First-principles data

Task: estimate the DFT-r2SCAN result for V3Mo5 [Im-3m].
Answer: electronic density of states near the Fermi level (within about 0.4 eV) 0.636 states/eV per atom

Q: What does MS0 give for TaPt$_2$Al$_5$ [Fmmm]?
A: The electronic density of states near the Fermi level (within about 0.4 eV) is 0.360 states/eV per atom.

Q: What does DFT-HSE06 give for a neutral Mg-on-Sr antisite in BaSrMgTaO6 [F-43m] (40-atom cell)?
A: The electronic density of states near the Fermi level (within about 0.4 eV) is 0.501 states/eV per atom.

Task: estimate the DFT-PBEsol result for AuAg4Sn [P-1].
Answer: electronic density of states near the Fermi level (within about 0.4 eV) 0.291 states/eV per atom

Q: What does HISS give for phosphorus at the sulfur position in AgSO$_4$ [P$\bar{1}$] (1 of 6 replaced)?
A: The electronic density of states near the Fermi level (within about 0.4 eV) is 0.245 states/eV per atom.

Task: estimate the BLYP result for nitrogen at the carbon position in MgTi$_2$C [R$\bar{3}$m] (1 of 7 replaced).
Answer: electronic density of states near the Fermi level (within about 0.4 eV) 0.665 states/eV per atom

Task: estimate the r²SCAN+SOC result for Ba$_2$Pt$_3$AuGa$_4$ [P$\bar{4}$m2].
Answer: electronic density of states near the Fermi level (within about 0.4 eV) 0.515 states/eV per atom

Q: What does rMS-RPBEl give for a neutral oxygen interstitial defect in Pt$_2$Al [I4/mmm] (cell size N$_{atoms}$ = 27)?
A: The electronic density of states near the Fermi level (within about 0.4 eV) is 0.351 states/eV per atom.

Q: What does DFT-r2SCAN give for a neutral vacancy on the niobium sublattice in NbRhNi$_4$ [F$\bar{4}$3m] (cell size N$_{atoms}$ = 24)?
A: The electronic density of states near the Fermi level (within about 0.4 eV) is 1.139 states/eV per atom, the spin polarization ratio near the Fermi energy is -46.16 % and the highest spin magnetic moment among all atomic sites is 0.545 μ_B.

Q: What does DFT-r2SCAN give for Pb substituting for Fe (site 2 of 2) in 6H-BaFeO3 [P63/mmc] (1 in 6)?
A: The electronic density of states near the Fermi level (within about 0.4 eV) is 0.151 states/eV per atom, the spin polarization ratio near the Fermi energy is -75.62 %, the total magnetic moment per cell is 18 μ_B and the highest spin magnetic moment among all atomic sites is 3.779 μ_B.

Task: estimate the DFT-r2SCAN result for Nb$_2$Pt [P4/nmm].
Answer: electronic density of states near the Fermi level (within about 0.4 eV) 0.802 states/eV per atom, Hill shear modulus 62.27 GPa, Young's modulus (Voigt–Reuss–Hill average) 169.8 GPa, elastic tensor component C$_{11}$ 275.6 GPa, elastic tensor component C$_{12}$ 184.0 GPa and elastic tensor component C$_{13}$ 154.0 GPa

Q: What does HISS give for Pd$_5$Cu$_3$ [Cmmm]?
A: The electronic density of states near the Fermi level (within about 0.4 eV) is 0.451 states/eV per atom.

Q: What does SCAN+rVV10 give for TiVAl$_2$ [I4/mmm]?
A: The electronic density of states near the Fermi level (within about 0.4 eV) is 0.622 states/eV per atom.

Q: What does DFT-r2SCAN give for cadmium at the zinc position in BaSr$_2$Zn [C2/m] (1 of 8 replaced)?
A: The electronic density of states near the Fermi level (within about 0.4 eV) is 0.970 states/eV per atom.

Task: estimate the HSE12 result for arsenic at the palladium position in TiPd$_2$ [I4/mmm] (1 of 18 replaced).
Answer: electronic density of states near the Fermi level (within about 0.4 eV) 0.290 states/eV per atom

Task: estimate the HISS result for ordered Sn$_{0.5}$Ge$_{0.5}$ [R3m].
Answer: electronic density of states near the Fermi level (within about 0.4 eV) 0.028 states/eV per atom